First-principles data

Cu(100) whose terrace holds 3.9 F atoms per nm², etch step *CuF + *F → CuF2(g) (the Cu is an adatom, and takes F from the terrace), simulation cell with a 1.01 nm² cross-section parallel to the surface | rev-vdW-DF2//r2SCAN+rVV10 (remark: not checked against measurements; a higher saddle may lie on the way; the open-shell product is less sure) | overall barrier height with desorption, max(Ej − Ei) for state j after state i: 2.98 eV
oxidation of the Si–Sn bond in the SiGeSn cluster model SiH₂(OH)-SnH₃ by H₂O₂ in aqueous solution, multistep oxidation in 1 M etchant with 3 extra explicit solvent waters | r2SCAN-D4/SMD//B3LYP-D4 (remark: this method missed its lab check; a lower path may exist) | largest free energy barrier at 25 °C measured from the reactants or any preceding minimum: 49.0 kJ mol⁻¹ | decadic logarithm of the Eyring–Polanyi rate per bond in s⁻¹ at 25 °C with etchant at 1 mol dm⁻³: 4.2
freestanding (1̄01)-oriented monoclinic HfO₂ (P21/c) thin film with a thickness of 5 cation layers, no adsorbates | r2SCAN+rVV10 (remark: not checked against measurements) | ⟨d_bond⟩ in cation layer 1 from the surface (both faces averaged): 2.066 angstrom | ⟨d_bond⟩ in cation layer 2 from the surface (both faces averaged): 2.123 angstrom | ⟨d_bond⟩ in cation layer 3 from the surface (both faces averaged): 2.133 angstrom
the gas-phase dissociative ionization e⁻ + Fe(chd)(CO)2 → Fe(CO)2 + chd⁺ + 2 e⁻, chd: 1,3-cyclohexadiene | B2GP-PLYP-D3(BJ)//ωB97X-D3(BJ) (remark: not checked against measurements; a ground state's spin is unsure; spin-contaminated) | thermodynamic threshold energy at 0 K: 10.50 eV
amorphous phase of SiO₂, reaction Si-O + CH3OH → Si-OCH3 + H-O of one molecule with one Si-O bond, one bond selected for low E_product, r = 1.62 Å, θ(Si–O–Si) = 143°, nearest neighbors of attacked Si: 4 O, of leaving O: 2 Si | r2SCAN+rVV10 (remark: this method missed its lab check on reaction energies; a learned potential made the glass) | Gibbs free energy of reaction at 25 °C with each gas at 1 bar: -0.47 eV | Gibbs free energy of reaction at 400 °C with each gas at 1 bar: 0.15 eV | Gibbs free energy of reaction at 900 °C with each gas at 1 bar: 0.92 eV
gas-phase dissociative ionization e⁻ + PH2Me → PHMe + H⁺ + 2 e⁻ | CCSD(T)//ωB97X-D3(BJ) (remark: not checked against measurements) | thermodynamic threshold energy at 0 K: 17.02 eV
ordered Hf₀.₅Zr₀.₅O₂ (P1̄, #2), In-on-Zr substitution (InZr), alloy with ordered site occupancies | DD-RSH-CAM (remark: a further charge may be stable; this method missed its lab check) | highest stable charge q: 3 e | lowest stable defect charge state: -1 e
wurtzite AlN containing 20.8 at.% scandium relative to total cations, cell relaxed to zero stress, single Al₃₈Sc₁₀N₄₈ SQS, all units switched together via the layered hexagonal phase | r2SCAN meta-GGA | spontaneous polarisation along c, taken as half the switched charge: 120.9 μC/cm²
formation of Ga(CH₃CH)(C₂H₅)₂ and H₂O from Ga(C₂H₅)₃ and OH via gas-phase abstraction | r2SCAN-D4//ωB97X-D3(BJ) | enthalpy change of the reaction at 298 K: -107.1 kJ mol⁻¹
InGaZnO4 (P2/m), Li on Zn's site next to interstitial H, Ga and Zn ordered in rows, charge +1, spin 1/2, about C1 symmetry, nucleus: Ga with 5 O at 1.85 to 2.11 Å, 1.97 Å from the atom with the most spin | PBEsol on HSE06 geometries | ⁶⁹Ga nuclear quadrupole coupling eQV_zz/h: 16.1 MHz | atomic spin population (Voronoi partitioning): -0.005 electrons
Cu2O(100) with 5.6 bridging OH per nm² (a model of copper's native oxide) versus amorphous SiO2 with 4.1 OH per nm², initial uptake of HfCl4 after the inhibitor butylphosphonic acid (100 Pa; a layer with a one-molecule gap in each cell wherever it stays), precursor at 10 Pa | transition-state theory on HSE06-D3(BJ)//r2SCAN+rVV10 (no better than guessing on published processes) (remark: r2SCAN+rVV10 missed its lab check on sticking probabilities; first steps on ideal surfaces, not a film's selectivity; one patch of a glass that a learned potential made; the slab has a lower form; this approach missed its lab check on selectivity; uptake on SiO2 may be too high; uptake on oxidised Cu is rough) | lg of the uptake rate on surface-oxidised Cu relative to that on SiO₂, at 150 °C: -12.5 | lg of the uptake rate on surface-oxidised Cu relative to that on SiO₂, at 250 °C: -10.9 | lg of the uptake rate on surface-oxidised Cu relative to that on SiO₂, at 350 °C: -9.8
clean GaN (101̄0) facet, reaction Sc (adatom) + Ga (top layer) → Sc (top layer) + Ga (adatom) (incorporation of an adatom), cell cross-section 1.32 nm² parallel to the surface | rev-vdW-DF2//r2SCAN+rVV10 (remark: not checked against measurements) | E_inc (negative = favorable): -1.63 eV